Calculated properties

Formula; Space group; Method; Result
C17H12O5; P-1; r2SCAN+rVV10; "⟨V_Bader⟩(C) 9.4 Å^3; ⟨V_Bader⟩(H) 6.1 Å^3; ⟨V_Bader⟩(O) 15.8 Å^3"
Au₅Ag₇; C2/m; r2SCAN; "⟨V_Bader⟩(Ag) 16.3 Å^3; ⟨V_Bader⟩(Au) 19.3 Å^3"
SrMgCrP₂O₈; P-1; r2SCAN+U; "⟨V_Bader⟩(Sr) 17.0 Å^3; ⟨V_Bader⟩(Mg) 5.1 Å^3; ⟨V_Bader⟩(Cr) 10.2 Å^3; ⟨V_Bader⟩(P) 2.8 Å^3; ⟨V_Bader⟩(O) 14.6 Å^3"
FeK₂GeTe₄; I-42m; r2SCAN+rVV10; "⟨V_Bader⟩(K) 21.2 Å^3; ⟨V_Bader⟩(Fe) 16.0 Å^3; ⟨V_Bader⟩(Ge) 20.1 Å^3; ⟨V_Bader⟩(Te) 43.6 Å^3"
Mn₄V₃Ta; Pmmm; r2SCAN; "⟨V_Bader⟩(Ta) 15.7 Å^3; ⟨V_Bader⟩(V) 11.5 Å^3; ⟨V_Bader⟩(Mn) 14.6 Å^3"
AgMg₅; R32; r2SCAN; "⟨V_Bader⟩(Mg) 10.1 Å^3; ⟨V_Bader⟩(Ag) 46.7 Å^3"
AcZnIO6; P312; r2SCAN; "⟨V_Bader⟩(Zn) 8.9 Å^3; ⟨V_Bader⟩(Ac) 22.8 Å^3; ⟨V_Bader⟩(I) 8.4 Å^3; ⟨V_Bader⟩(O) 14.8 Å^3"
K2LiCdCl5; Cmc21; r2SCAN+rVV10; "⟨V_Bader⟩(K) 20.5 Å^3; ⟨V_Bader⟩(Li) 3.6 Å^3; ⟨V_Bader⟩(Cd) 16.1 Å^3; ⟨V_Bader⟩(Cl) 32.8 Å^3"
Zn₈NbZr₂Hf; R3m; r2SCAN; "⟨V_Bader⟩(Hf) 15.9 Å^3; ⟨V_Bader⟩(Zr) 16.6 Å^3; ⟨V_Bader⟩(Nb) 18.4 Å^3; ⟨V_Bader⟩(Zn) 15.5 Å^3"
Zn₅Ni₄Co; P4/mmm; r2SCAN; "⟨V_Bader⟩(Co) 12.3 Å^3; ⟨V_Bader⟩(Ni) 12.0 Å^3; ⟨V_Bader⟩(Zn) 11.3 Å^3"
RhNi₃La₂P₄; P-4m2; r2SCAN; "⟨V_Bader⟩(La) 19.1 Å^3; ⟨V_Bader⟩(Ni) 12.0 Å^3; ⟨V_Bader⟩(Rh) 16.9 Å^3; ⟨V_Bader⟩(P) 16.8 Å^3"
Ga₉Pd₂La₃; Immm; r2SCAN; "⟨V_Bader⟩(La) 21.8 Å^3; ⟨V_Bader⟩(Pd) 20.8 Å^3; ⟨V_Bader⟩(Ga) 18.8 Å^3"
MoCr₂YO₆; R3; r2SCAN+U; "⟨V_Bader⟩(Y) 12.3 Å^3; ⟨V_Bader⟩(Cr) 7.8 Å^3; ⟨V_Bader⟩(Mo) 12.8 Å^3; ⟨V_Bader⟩(O) 11.9 Å^3"
C6H4BClFIO2; P-1; r2SCAN+rVV10; "⟨V_Bader⟩(C) 10.7 Å^3; ⟨V_Bader⟩(H) 5.2 Å^3; ⟨V_Bader⟩(B) 2.0 Å^3; ⟨V_Bader⟩(O) 17.4 Å^3; ⟨V_Bader⟩(I) 29.5 Å^3; ⟨V_Bader⟩(Cl) 31.2 Å^3"
V8Cr; I4/mmm; r2SCAN; "⟨V_Bader⟩(V) 13.0 Å^3; ⟨V_Bader⟩(Cr) 14.3 Å^3"
Sr3In8Sn3; Immm; r2SCAN; "⟨V_Bader⟩(Sr) 21.7 Å^3; ⟨V_Bader⟩(In) 30.5 Å^3; ⟨V_Bader⟩(Sn) 32.3 Å^3"